First-principles data

Within r2SCAN meta-GGA, KAlP (space group C2/m) is found to have a calculated Eg^dir of 1.54 eV.